First-principles data

At the vdW-DF-cx level, BaZn2Al(11-20) (No. 160) (slab thickness = 8.7 Å) shows a WF of 2.44 eV. At the PET-MAD-S 1.6 (machine-learned potential) level, ordered ZrPdSn0.25Ge0.25Si0.5 (No. 6) shows a V/N of 19.5 A^3/atom. At the DFT (r2SCAN) level, Hf12Ir3Pt (No. 202) shows a V/N of 19.1 A^3/atom. According to DFT (r2SCAN), the (100) surface of MnFeSi2 (P21) (4.4 Å film) has a density of states within about 0.2 eV of the Fermi energy of 0.599 states/eV per atom, a spin polarization around the Fermi energy of -30.86 % and a maximum atom-resolved spin moment of 3.275 Bohr magnetons. According to DFT-PBEsol, LaYbH2O4 (Pm) has a highest Gamma-point phonon wavenumber of the calculated cell of 3656 cm^-1. According to r2SCAN+rVV10, a neutral Au vacancy in Au2GeSb (R-3m) (28-atom cell) has a density of states within about 0.4 eV of the Fermi energy of 0.424 states/eV per atom. At the HISS level, ordered PdSi2.5Ge0.5P2 (No. 1) shows a V/N of 17.1 A^3/atom. At the DFT-PBEsol level, an Au_Ag center (next to 6 Ag and 6 Co) in Co5Ag3 (No. 1) (1 in every 12 substituted) shows a unit cell dimension a of 2.632 Å, a b-axis lattice constant of 4.590 Å, a unit-cell parameter c of 8.940 Å, a mean distance between the dopant and its 12 nearest neighbours of 2.677 Å and an atomic volume change ΔΩ/Ω0 of 0.190 %. According to vdW-DF-cx, Y4CTe2(110) (No. 12) (slab thickness = 10.9 Å) has a density of states within about 0.2 eV of the Fermi energy of 0.658 states/eV per atom. At the rVV10 level, VSn2Se6 (R-3) (remark: not the ground state; doubtful) shows a formation energy from the elements of -0.38 eV atom⁻¹. At the SevenNet-l3i5 (machine-learned potential) level, CaAg2In (No. 194) shows a formation energy from the elements of -0.33 eV atom⁻¹. At the vdW-DF3-opt2 level, a Si_Ga center (site 2 of 4) in ordered In0.5Ga0.5Se0.125Te0.875 (No. 6) (1 in every 8 substituted) shows a computed energy gap between occupied and unoccupied states of 0.000 eV. At the DFT (r2SCAN) level, ordered In0.25Al0.75P (No. 8) shows a V/N of 21.7 A^3/atom. According to hybrid DFT (HSE06), Pb substituting for Mn in Sr2Mn2O5 (Pbam) (1 in 8) (remark: not the ground state) has a substitution energy E_sub of 4.24 eV. At the mBEEF level, NdFe4Al8 (I4/mmm) shows a density of states within about 0.4 eV of the Fermi energy of 0.560 states/eV per atom, a spin polarization around the Fermi energy of -13.29 % and a maximum atom-resolved spin moment of 2.745 Bohr magnetons. At the DFT-PBEsol level, a (100)-oriented film of Fe3Ir (thickness ≈ 8 Å, indexed as {0001} in the underlying hexagonal cell, Ru substituted for the outermost Fe) shows a WF of 5.36 eV. According to DFT-PBEsol, a Va_Zn^{×} center (2-fold site) in Zn3In2Ge3N8 (No. 35) (32-atom cell, chemical potentials of the pure elements) (remark: doubtful: the cell, or its vacuum, may be too small for this result) has a defect formation energy of 2.59 eV. At the OFR2 level, Al substituting for Zn in ZnNi2Se4 (I41/amd) (1 in 4) shows a density of states within about 0.4 eV of the Fermi energy of 0.642 states/eV per atom. At the DFT-PBEsol level, ordered Mg0.5Cd0.5S0.75Se0.25(010) (No. 8) (slab thickness = 6.2 Å) shows an electron affinity (EA) of 3.64 eV. At the r2SCAN+SOC level, Sc3SbSe2(010) (No. 15) (slab thickness = 11.7 Å) (remark: doubtful: it includes the strain energy of another functional's geometry) shows an E_surf of 0.89 J/m^2. At the vdW-DF2 level, a (11-20)-oriented film of SrCu3 (thickness ≈ 10 Å, Zn substituted for the outermost Cu) shows a computed energy band gap of 0.00 eV. According to DFT (LDA), a (110)-oriented film of Ti3V (thickness ≈ 11 Å, Ta substituted for the outermost Ti) has a computed energy band gap of 0.00 eV. According to DFT (r2SCAN), Ti4NbGa3(100) (No. 139) (slab thickness = 4.4 Å) has a density of states within about 0.2 eV of the Fermi energy of 1.039 states/eV per atom. According to PET-MAD-S 1.6 (machine-learned potential), Nb2Rh2AsP (P21/m) has a speed of sound (shear waves, polycrystal) of 2.690 km s⁻¹ and a θD from the mean sound velocity of 366.5 K. According to DFT (r2SCAN), TaAuAg (No. 129) has a computed energy band gap of 0.00 eV. According to DFT (r2SCAN), Sb substituting for Se (site 1 of 2) in Mo2VSe2Te4 (P3m1) (1 in 8) has a net spin magnetization integrated over the cell of 5 Bohr magnetons and a maximum atom-resolved spin moment of 1.594 Bohr magnetons. According to DD-PBE0, Y6TaNbO14 (C2/m) has a computed max. energy gap near EF of 5.287 eV and a computed energy gap between occupied and unoccupied states of 5.287 eV. At the DFT-PBEsol level, the (100) surface of YFeGe (I4/mmm) (4.0 Å film) shows a ⟨dNN⟩ of 2.439 Å, a slab thickness between the outermost nuclei of 2.220 Å and a min. internuclear distance of 2.282 Å. According to mBJ, a Va_Zn^{×} center in ordered Mg0.75Zn0.25O (No. 215) (32-atom supercell) has a net spin magnetization integrated over the cell of 2 Bohr magnetons and a maximum atom-resolved spin moment of 0.439 Bohr magnetons. According to hybrid DFT (HSE06), a Ca_i^{×} center in Ca2TiRh4As3 (No. 115) (30-atom cell, chemical potentials of the pure elements) (remark: doubtful: it includes the strain energy of another functional's geometry) has a defect formation energy of 3.05 eV. According to WC, Mg2Au3Cu(010) (No. 65) (slab thickness = 20.2 Å) (remark: doubtful: it includes the strain energy of another functional's geometry) has an E_surf of 1.24 J/m^2. According to optB88-vdW, MoAl4(101) (No. 87) (slab thickness = 12.4 Å) has a WF of 4.29 eV.